{"formula": "glassy Si₃N₄", "case": "reaction Si-N + H2S → Si-SH + H-N of one molecule with one Si-N bond, scission of a representative 1.65 Å bond, with 4 N around the attacked silicon and 2 Si subtending 129° at the leaving nitrogen", "xc": "rev-vdW-DF2 on r2SCAN+rVV10 geometries", "remark": "barely checked against measurements; a learned potential made the glass; other bonds change too; probably about 0.2 eV too low, to judge by coupled cluster on molecules; the highest of 2 saddles; the attacked bond doesn't fully break; the search may have missed a lower form", "transition-state energy (relative to the free gas and the empty glass) [eV]": 4.66, "activation barrier (from the molecule's lowest state beside the bond) [eV]": 0.81}
{"formula": "OH-terminated amorphous SiO₂ (4.1 OH nm⁻²)", "case": "reaction [C4H12NSi]* + Ru(PhEt)(Et-chd) → [C4H12NSi]Ru(PhEt)* + Et-chd (Ru(PhEt)(Et-chd) = (1-ethyl-1,4-cyclohexadiene)(ethylbenzene)ruthenium) at a full inhibitor layer of bis(dimethylamino)dimethylsilane (bound by SiMe2(NMe2)2 + H* → SiC4H12N* + C2H7N; 2.1 per nm²), 1.45 nm² surface unit cell", "xc": "HSE06-D3(BJ)//r2SCAN+rVV10", "remark": "not checked against measurements; a spectator ligand has slipped on or left its metal; from a constrained structure, not a true saddle; one patch of a glass that a learned potential made; the slab has a lower form; the true top may be higher", "transition-state energy (relative to the separated reactants) [eV]": 2.64, "activation barrier (from the adsorbed state) [eV]": 3.57}
{"formula": "bare Ru(0001) surface", "case": "reaction [C2H5O]* + Hf(NMe2)4 → NMe2* + [C2H5O]Hf(NMe2)3 (Hf(NMe2)4 = tetrakis(dimethylamido)hafnium) at a full inhibitor layer of ethanol (bound by EtOH → C2H5O* + ½ H2; 5.7 per nm²), less one molecule per cell,, 1.57 nm² surface unit cell", "xc": "optB88-vdW//r2SCAN+rVV10", "remark": "not checked against measurements; from a constrained structure, not a true saddle; the top may be a constrained point on the way into the layer", "transition-state energy (relative to the separated reactants) [eV]": 0.58}
{"formula": "bare W(110) surface", "case": "reaction MoCl5 → MoCl4* + Cl* at a full inhibitor layer of hexanethiol (bound by HexSH → C6H13S* + ½ H2; 6.1 per nm²), 1.48 nm² surface unit cell", "xc": "optB88-vdW//r2SCAN+rVV10", "remark": "not checked against measurements; the inhibitors move aside, over an unknown barrier; the top may be a constrained point on the way into the layer", "transition-state energy (relative to the separated reactants) [eV]": 2.66, "shift of the transition-state energy by the inhibitor (inhibited less uninhibited surface, each at its best site) [eV]": 8.65}